First-principles data

At the RPBE + transition-state theory with a kT/h prefactor level, intact In–O bond near the amorphous Al2O3/amorphous In3GaZn2O8 interface (1.7 Å into the amorphous In3GaZn2O8 from interface 1, total charge 0, reaction: In-O + H2 → In-H + H-O) (remark: one path at one site in one model; may include a change elsewhere in the stack; no saddle lies above both ends; not checked against measurements) shows a log10 of the zero-point-corrected forward rate per second (at 125 °C) of 6.2 and a log10 of the zero-point-corrected forward rate per second (at 400 °C) of 9.1.
According to ωB97M(2)//PBE0-D3(BJ), the gas-phase reaction AlCl2(NHiPr) → AlHCl2 + HN=CMe2 (remark: not checked against measurements; the saddle lies below the separated products) has an activation enthalpy at 298 K (one step) of 132.8 kJ/mol.